First-principles data

r2SCAN meta-GGA gives the SrMgSn (010) surface in Pnma, No. 62 (9.7 Å film) a calculated energy gap of 0.28 eV. PET-MAD-S 1.6 (machine-learned potential) predicts that Sc$_{4}$RuAg$_{3}$ in P4/mmm, No. 123 has a lowest q = 0 optical phonon frequency ν$_{opt}$ (minus sign if imaginary) of 61.31 cm^-1. HSE06 hybrid DFT gives the (11-20) surface of ZrTaCSn in P-3m1 (8.2 Å film) (remark: doubtful: it includes the strain energy of another functional's geometry) a specific surface energy of 2.09 J/m2. r2SCAN meta-GGA gives Au substituting for Cu in Y3Cu in P4/mmm (12.5% Au) a DOS within ~0.4 eV of E$_{F}$ of 1.262 states/eV per atom. HSE06 hybrid DFT predicts that neutral La$_\text{i}$ in La$_{2}$Pt$_{3}$AuSi$_{4}$ in P$\bar{4}$m2, No. 115 (30-atom cell, from the pure elements) (remark: doubtful: it includes the strain energy of another functional's geometry) has a defect formation enthalpy ΔH$_{f}$ of 4.61 eV. DFT (PBEsol) gives the Pt$_{3}$Cu$_{4}$ (11$\bar{2}$0) surface in R3m, No. 160 (6.7 Å film) a work function φ of 4.83 eV. PET-OMat-S (machine-learned potential) gives the Sc$_{2}$CuGa$_{2}$ (100) surface in P4/mbm, No. 127 (6.4 Å film) a specific surface energy of 1.35 J/m2. r2SCAN meta-GGA gives Cu$_\text{Ni}$ (next to 4 Fe, 5 Ni and 3 Pt) in Fe$_{3}$Co$_{2}$Pt$_{3}$Ni$_{4}$ in Pm, No. 6 (1 in 8) a DOS within ~0.4 eV of E$_{F}$ of 0.554 states/eV per atom, a spin polarization P close to the Fermi level of -45.80 %, a cell spin magnetic moment of 33.92 Bohr magnetons and a highest spin magnetic moment among all atomic sites of 3.298 Bohr magnetons. r2SCAN meta-GGA gives a (100)-cut slab of BaCdBiF (about 9 Å thick (on the ordered crystal's own axes), with Sb for the outermost Bi) an ionization energy of 2.97 eV. SOGGA predicts that the Sc$_{3}$Zn$_{4}$Si$_{2}$ (10$\bar{1}$0) surface in P$\bar{6}$2m, No. 189 (16.7 Å film) has a work function φ of 3.35 eV. WC predicts that TiCr$_{6}$P$_{4}$ in P$\bar{6}$m2, No. 187 (remark: doubtful: it includes the strain energy of another functional's geometry) has a formation enthalpy of -0.60 eV/atom. HSE12 gives WRu$_{3}$ in I4/mmm, No. 139 a DOS within ~0.2 eV of E$_{F}$ of 0.578 states/eV per atom. DFT-LDA predicts that the CaIr$_{2}$SiGe (100) surface in P4/nmm, No. 129 (8.3 Å film) has a DOS within ~0.2 eV of E$_{F}$ of 0.446 states/eV per atom. DFT-LDA predicts that Sb$_\text{S}$ in galena (lead sulphide) (25% Sb) has a calculated ε(lowest unoccupied) − ε(highest occupied) of 0.000 eV. r2SCAN meta-GGA predicts that Cr$_{2}$Ir$_{3}$Rh$_{9}$Pd$_{2}$ in Fmm2, No. 42 has a ρ of 13.59 g cm⁻³, a mean nearest-neighbour distance of 2.668 Å, a unit-cell parameter a of 7.629 Å, a cell length b of 7.630 Å, a c of 15.28 Å and an average nearest-neighbor distance around Rh (CN = 12) of 2.699 Å. HSE06 hybrid DFT predicts that the CaAl$_{4}$ (100) surface in I4/mmm, No. 139 (8.6 Å film) (remark: doubtful: it includes the strain energy of another functional's geometry) has a specific surface energy of 0.86 J/m2. SevenNet-0+D3(BJ) (machine-learned potential) predicts that a neutral S-on-Mo antisite (next to 5 S and 1 Se) in Mo5S6Se4 in Cm (30-atom cell, from the pure elements) has a defect formation enthalpy ΔH$_{f}$ of 4.52 eV. BEEF-vdW gives B$_\text{N}$ in Ba$_{2}$CoAgN in P4/mmm, No. 123 (1 in 6) (remark: doubtful: it includes the strain energy of another functional's geometry) a ΔE$_{sub}$ of 2.35 eV. HSE06 hybrid DFT gives V5Te4 in I4/m (remark: doubtful) a net magnetic moment μ of 1.00 μ_B/atom. optB88-vdW gives the AuSnAs (11$\bar{2}$0) surface in P3m1, No. 156 (5.9 Å film) a work function φ of 4.72 eV. PET-OMat-S (machine-learned potential) gives Ni$_{5}$In$_{3}$Sn$_{2}$ in Cmcm, No. 63 a compression modulus of 113 GPa. r2SCAN+SOC gives In substituting for Zn in La4Ag3Zn in P4/mmm (1 in 4) a DOS within ~0.4 eV of E$_{F}$ of 0.954 states/eV per atom. WC predicts that the IrPtGe$_{2}$ (010) surface in P2$_{1}$/m, No. 11 (7.4 Å film) has a DOS within ~0.2 eV of E$_{F}$ of 0.498 states/eV per atom. r2SCAN meta-GGA gives Li$_\text{Pd}$ in CaPd$_{4}$Ge$_{2}$ in P4$_{2}$/mnm, No. 136 (1 in 16) a ΔE$_{sub}$ of 0.20 eV. rev-vdW-DF2 predicts that BaSr4Ca in P4/mmm (remark: doubtful: it includes the strain energy of another functional's geometry) has a formation enthalpy of 0.02 eV/atom. r2SCAN+SOC gives neutral V$_\text{Zr}$ in ordered Zr$_{0.5}$Ti$_{1.5}$Ge in I4mm, No. 107 (30-atom cell) a DOS within ~0.4 eV of E$_{F}$ of 1.018 states/eV per atom. AM05 gives the Mg$_{2}$La$_{3}$Pt$_{2}$AuIn (010) surface in Amm2, No. 38 (19.7 Å film) a DOS within ~0.2 eV of E$_{F}$ of 0.769 states/eV per atom. MS-PBEl gives P$_\text{N}$ in K$_{3}$N (tripotassium nitride) in P6$_{3}$/mcm, No. 193 (16.7% P) a DOS within ~0.4 eV of E$_{F}$ of 0.775 states/eV per atom. DD-RSH-CAM predicts that neutral V$_\text{Br}$ in Cs$_{2}$NaFeBr$_{6}$ in I4/mmm, No. 139 (30-atom cell) (remark: not the ground state; doubtful) has a calculated largest gap near E$_{F}$ of 3.132 eV. DFT (PBEsol) predicts that ordered Mg$_{0.5}$Zn$_{0.5}$In$_{2}$SiN$_{4}$ in Amm2, No. 38 has a calculated energy gap of 0.99 eV. HSE06 hybrid DFT predicts that Ag$_{4}$TiTe$_{4}$ in I$\bar{4}$2m, No. 121 has a formation enthalpy of -0.39 eV/atom. WC gives a neutral Cu-on-Al antisite (next to 8 Al and 4 W) in W2RuCuAl4 in Pmm2 (32-atom cell) a DOS within ~0.4 eV of E$_{F}$ of 0.603 states/eV per atom.